Calculated properties

Calculations on MgZrAg (space group P6$_{3}$/mmc) with TM yield a formation enthalpy of -0.04 eV atom⁻¹.
Calculations on OsTlOCl$_{4}$ (space group C2/m) (+1% biaxial strain in the (100) plane) with r2SCAN+rVV10 yield a first-shell Os bond distance (max.) of 1.859 angstrom and a strain component in the direction normal to (100) of -0.979 %.
Calculations on Sr$_{2}$CN$_{2}$F$_{2}$ (space group P$\bar{3}$m1) (+1% uniaxial strain along [1-100]) with SevenNet-l3i5 (machine-learned potential) (remark: without LO-TO splitting) yield a highest optical phonon frequency at Γ of 2132 cm-1.
Calculations on In$_{2}$Al$_{4}$P$_{5}$As (space group P3m1) (on the lattice of Ga2Al4P5As) with GGA-PBEsol yield a lowest optical-branch frequency at the BZ center (negative for an imaginary mode) of 35.53 cm-1, a mean high-frequency relative permittivity of 9.046, an isotropically averaged refractive index n(λ → ∞) of 3.008 and a birefringence Δn (n$_{e}$ − n$_{o}$) of 0.035.
Calculations on TiTaSi$_{2}$ (space group Pmc2$_{1}$) with PET-OMat-S (machine-learned potential) yield a G$_{H}$ of 98.29 GPa, a VRH Young's modulus of 248.2 GPa, a polycrystalline Poisson's ratio ν (Hill average) of 0.262, a polycrystalline longitudinal elastic wave velocity v$_{l}$ of 6.243 km s⁻¹, a speed of sound (shear waves, polycrystal) of 3.543 km s⁻¹ and a Debye temperature from elastic constants of 474.4 K.
With GGA-PBEsol, we obtain for cobalt digermanide (space group Pnnm) (on the lattice of IrGe2) (remark: without LO-TO splitting) a highest optical phonon frequency at Γ of 292 cm-1.
Calculations on Ti2Ni (space group I4/mmm) (+1.2% biaxial strain in the (001) plane) with HSE06 (remark: without LO-TO splitting) yield a highest optical phonon frequency at Γ of 333 cm-1.
With PBEsol+U, we obtain for AgPbAlTe$_{3}$ (space group Cm) a V/N of 33.2 Å3/atom.
With r2SCAN+rVV10, we obtain for MnCo$_{3}$Ga$_{2}$ (space group P2/m) a theoretical bandgap of 0.00 eV.
With r2SCAN+D3(BJ)-ATM, we obtain for Bi2SO6 (space group Ccce) a highest Γ-point phonon frequency of the simulation cell of 1129 cm-1.
With r²SCAN, we obtain for TiIrNiZn (space group I-4m2) a mean density of states in a window of roughly ±0.2 eV centred on E$_{F}$ of 0.352 states/eV per atom, a mean magnitude of the group velocity on the Fermi surface of 5.409 10⁵ m/s, an intraband plasma frequency ω$_{p}$ (isotropic average) of 4.633 eV, an intraband plasma frequency ω$_{p}$ (E ∥ ab) of 2.181 eV, a direction-averaged ρλ of 13.35 10⁻¹⁶ Ω m² and a bulk resistivity × MFP, basal plane of 52.97 10⁻¹⁶ Ω m².
Calculations on ordered In$_{0.25}$Al$_{0.75}$As (space group Pmm2) with GFN1-xTB (tight binding) yield a V/N of 22.6 Å3/atom.